Simulation summary

## BaNiO3-type barium titanium selenide, ε_[0001] = -2%, uniaxial
DFT-PBEsol results
E(ε) − E(0): 2.905 meV per atom
uniaxial stress (tension positive): -1.874 GPa

## BiO2 (C2/c), +3% biaxial strain in the (001) plane, other dimensions held
DFT-PBEsol results
E(ε) − E(0): 15.27 meV per atom
average in-plane stress (σ$_{xx}$ + σ$_{yy}$)/2 (tensile > 0): 5.687 GPa